DFT results

## low-density amorphous structure of InGaZnO$_{4}$ at 5.53 grams per cubic centimetre, Zn atom (bonded to 4 O at 1.93 to 2.07 Å) (the lower in coupling of 2 such), sample 7, generated by quenching, no defect introduced
r²SCAN with semicore states results
remark: such values missed their lab check; a learned potential made the glass
⁶⁷Zn C_Q: 19.7 MHz